| compound | case | functional | remark | estimated outward kinetic energy Ek retained by AlF3 after ejection by a recoil of 19.17 eV [eV] | estimated outward kinetic energy Ek retained by AlF3 after ejection by a recoil of 20.22 eV [eV] |
|---|---|---|---|---|---|
| initially bare α-Al2O3(0001), then modified (O replaced by 2 F: 10.2 per nm²) | recoil ejection of AlF from the surface, kick along the outward normal to the group AlF as a whole with ligands that it shared with its neighbours, which has 1 Al-O, 3 Al-F and 1 F-Al bonds to the surface and whose Al lies 2.74 Å below the highest atom, 1.37 nm² cell at 0 K | r²SCAN molecular dynamics | not checked against measurements | 0.26 | 0.59 |